formula  case  theory  E_coads(with ZPE) − E_coads(without ZPE) for both molecules before reaction [eV]  zero-point correction ΔE_ZPE to the energy of reaction from isolated reactants to isolated products [eV]
F/α-cristobalite SiO2(101) at a coverage of 4.9 nm⁻²  etch step (*O)SiF3 + HF(g) + H2O(g) → *OH + H2O(g) + SiF4(g) (HF breaking the last Si-O back bond, with H2O as the proton's relay; once the site has reacted with 2 HF), 1.63 nm² surface cell  r2SCAN+rVV10  0.19  0.07